Crystal, System, Functional, Remark, E_VBM − E_vac (top side) [eV], Conduction-band minimum (CBM) measured from the upper-surface vacuum level [eV]
a 5-layer stack of WSe2 in AbA BcB AbA CaC AbA stacking, "sites lettered from the bottom, anions in capitals", DFT (LDA), not checked against measurements, -5.050, -4.090
5-layer stack of WS2 in AbA BcB CbC AcA CaC stacking, "stacking sequence read from the bottom up, capital letters denote anions", rev-vdW-DF2, not checked against measurements, -5.322, -4.260
AbA–BcB–AbA–BaB stacking configuration of 4-layer MoS2, "stacking sequence read from the bottom up, capital letters denote anions", rev-vdW-DF2, not checked against measurements, -5.521, -4.546
a 5-layer stack of BN in Ab Bc Ab Bc Ab stacking, "sites lettered from the bottom, anions in capitals", rev-vdW-DF2, not checked against measurements, -6.036, -1.741